Calculated properties

Compound & Case & Theory & Remark & Result \\
\hline
unsupported (111) nanosheet of 3 cation layers taken from the cubic P-43m polymorph of ZrO2 & uncovered surfaces, symmetry kept fixed & HSE06 on r²SCAN+rVV10 geometries & not checked against measurements; keeps its phase only while its symmetry is held; the k-mesh can miss a band edge & electron affinity (EA) from the bulk conduction band minimum, higher-vacuum-level face 2.55 eV; bulk-based EA of the surface with the lower E_vac 2.50 eV \\
a free-standing (111) film of 4 cation layers cut from polar orthorhombic (Pca21) HfO2 & polar axis c, with 1 × (F⁻ added on the positive face and O replaced by F on the negative face) per 45 Å² cell & one-shot HSE06 on r²SCAN+rVV10 orbitals and geometries & not checked against measurements; the k-mesh can miss a band edge & bulk-referenced electron affinity (positive polarization face) 2.45 eV; EA (bulk band edge, negative polar face) 1.86 eV \\
a free-standing (110) film of 6 cation layers cut from tetragonal (P42/nmc) Hf0.5Zr0.5O2 & indexed on a 3.6 × 3.6 × 5.2 Å cell, Hf and Zr in alternate planes, with 1 × (O replaced by NH) on each face per 26 Å² cell & HSE06 on r²SCAN+rVV10 geometries & not checked against measurements; it may have no barrier to the lower form; sensitive to the arrangement of H; only metastable; the k-mesh can miss a band edge & bulk-referenced electron affinity (average of the two surfaces) 1.79 eV \\